Simulation summary

Compound & Symmetry & Theory & Result \\
\hline
Sc5PS4 & Immm & r²SCAN & phonon-limited resistivity along the most conductive direction at room temperature 25.23 μΩ·cm \\
Zr3ZnB & Cmcm & r²SCAN & phonon-limited resistivity along the most conductive direction at room temperature 49.90 μΩ·cm \\
V3W5 & P4/mmm & PBEsol & phonon-limited resistivity along the most conductive direction at room temperature 4.26 μΩ·cm; ratio of the resistivity along the least conductive direction to that along the most conductive 1.23; electron-phonon resistivity at 77 K in the Ziman approximation 0.49 μΩ·cm; phonon-limited temperature coefficient of resistivity α (300 K) 0.389 % per K; Drude scattering time τ at room temperature 21.6 fs; unscreened plasma energy ħω_p calculated with the PBEsol functional 7.06 eV \\
Nb7Mo5 & Cmmm & r²SCAN & phonon-limited resistivity along the most conductive direction at room temperature 6.93 μΩ·cm \\